Computed values

Formula  Space group  Method  Magnitude of the Hf quadrupole coupling constant [MHz]  Position of the highest-frequency peak in the hafnium NQR spectrum [MHz]  Vzz at the In nucleus [×10²¹ V/m²]  Quadrupole asymmetry parameter for indium  Magnitude of the In quadrupole coupling constant [MHz]  Position of the highest-frequency peak in the indium NQR spectrum [MHz]
tetragonal InHfSc  I4mm  r2SCAN meta-GGA  1214  260  -8.16  0.00  152  25.4